DFT results

At the DD-PBE0 on HSE06 geometries level, the Al–B complex (Al(Si)–B(C)) in 4H-SiC (4H polytype, charge -1, spin 1/2, on the hexagonal site of Si and the quasi-cubic site of C, about Cs symmetry, nucleus: Si with 3 C at 1.89 to 1.91 Å and 1 B at 1.91 Å, 1.91 Å from the atom with the most spin, mean of 2 alike) shows a site spin magnetisation (Voronoi-cell integration) of 0.019 electrons.